Calculated properties

Compound & Space group & Functional & Splitting between the top valence band and the next same-spin band [eV] \\
\hline
Eu3Ir2H12 & P-3m1 & r²SCAN & 0.01 \\
cobaltaustinite (CaCo(AsO$_{4}$)(OH)) & - & r2SCAN+U & 0.14 \\